{"compound": "cubic V3Co2SiO", "space_group": "Fd-3m, #227", "method": "DFT (r2SCAN)", "calculated bandgap energy [eV]": 0.00}
{"compound": "tetragonal Ba9Pb16Zr8O25Se2S14", "space_group": "I4/mmm, #139", "system": "(001) surface", "method": "DFT (r2SCAN)", "surface energy γ [J/m²]": 0.22}
{"compound": "orthorhombic Ge9Te", "space_group": "Cmc21, #36", "method": "rev-vdW-DF2", "interlayer slip barrier per unit area [meV Å⁻²]": 2.40, "interlayer slip barrier (harder-to-shear interface if there are two) [meV Å⁻²]": 2.40}
{"compound": "monoclinic MgTiTaN3", "space_group": "C2/m, #12", "method": "DFT (r2SCAN)", "incompressibility [GPa]": 259}
{"compound": "MgMo2O7", "space_group": "P21/c", "system": "temperature: 300", "method": "Boltzmann equation in PET-MAD, on a structure that the potential relaxed and DFT didn't", "phonon ⟨Γ/ω⟩ at 300 K (MLIP, BTE) [%]": 8.73}
{"compound": "monoclinic Sb(BO3)(TeO3)", "space_group": "P21, #4", "method": "r2SCAN+rVV10", "net spin moment [Bohr magnetons per atom]": 0.00}
{"compound": "rhombohedral V(OH)F", "space_group": "R3m, #160", "method": "r2SCAN+rVV10", "shear modulus [GPa]": 14, "modulus of elasticity [GPa]": 39}
{"compound": "tetragonal ordered Mg0.25Hg0.25Cd0.5S", "space_group": "I-42m, #121", "method": "hybrid DFT (HSE06)", "calculated Eg^dir [eV]": 2.21, "calculated band gap with SOC [eV]": 2.20}
{"compound": "monoclinic AgAuSb2Te2", "space_group": "Cc, #9", "system": "(111) surface", "method": "r2SCAN+rVV10", "surface energy γ [J/m²]": 0.47}
{"compound": "orthorhombic ordered MgTe0.5S0.5", "space_group": "Pna21, #33", "system": "(210) surface", "method": "r2SCAN+rVV10", "surface energy γ [J/m²]": 0.54}
{"compound": "Ba2InTaO6", "space_group": "Fm-3m", "system": "temperature: 300", "method": "Boltzmann equation in the hybrid HSE06", "HSE06 lattice thermal conductivity κ_lat at 300 K, averaged over x, y and z [W/(m·K)]": 5.8, "smallest principal value of the HSE06 BTE lattice thermal conductivity tensor at 300 K [W/(m·K)]": 5.80, "anisotropy factor κ_lat(max)/κ_lat(min) at T = 300 K from the BTE with the HSE06 hybrid functional": 1.00, "mean relative phonon linewidth at 300 K (BTE, HSE06) [%]": 2.19, "off-diagonal share of the lattice thermal conductivity at 300 K in an HSE06 BTE calculation [%]": 6.53}
{"compound": "trigonal Fe2Rh3Al", "space_group": "P-3m1, #164", "method": "DFT (r2SCAN)", "volume per atom [Å^3/atom]": 13.3}
{"compound": "cubic Th3Ni4In13", "space_group": "Pm-3n, #223", "method": "DFT (r2SCAN)", "net spin moment [Bohr magnetons per atom]": 0.00}
{"compound": "monoclinic ordered ZnSn0.5Si0.5N2", "space_group": "Pc, #7", "method": "DFT (r2SCAN)", "net spin moment [Bohr magnetons per atom]": 0.00}
{"compound": "tetragonal Zr2N", "space_group": "P42/mnm, #136", "system": "(110) surface", "method": "DFT (PBEsol)", "surface energy γ [J/m²]": 2.24}
{"compound": "cubic La3Au3Sb4", "space_group": "I-43d, #220", "system": "temperature: 300, bands: hse06, carriers: electrons, doping: 19", "method": "AMSET without the carriers' screening of phonons (r2SCAN's bands fitted to HSE06's, with spin-orbit coupling)", "Seebeck coefficient calculated with AMSET at 300 K and an electron concentration of 10¹⁹ cm⁻³ [μV K⁻¹]": -214, "AMSET-calculated power factor (PF) at 300 K, maximised over electron concentration [μW/(cm K²)]": 32.4, "maximum n-type power factor along the best axis at 300 K (AMSET) [μW/(cm K²)]": 32.4, "best-to-worst-axis S²σ ratio at 300 K from AMSET, at the electron concentration that maximizes the best-axis S²σ": 1.0, "peak n-type ZT at 300 K with an assumed lattice thermal conductivity": 0.52}